First-principles data

Crystal & Symmetry & Method & Result \\
\hline
Sc₃AlC₂ & P6₃/mmc & DFT (r2SCAN) & ρ_calc 3.14 g/cm³; signed distance to the hull of all other phases (positive above) 178 meV atom⁻¹; cohesive energy E_c 5.63 eV per atom; Fermi-level density of states 0.44 per eV per atom \\
ThHg2Sn & Fm-3m & DFT (r2SCAN) & total magnetic moment per atom 0.00 Bohr magnetons per atom \\
Ag₂CdGeSe₄ & I4̄ & hybrid DFT (HSE06) & calculated band-gap energy 1.17 eV \\
ZrTi2H4 & I41/a & the RPA on formation and cohesion (on r2SCAN's orbitals) & RPA cohesive energy 3.91 eV per atom \\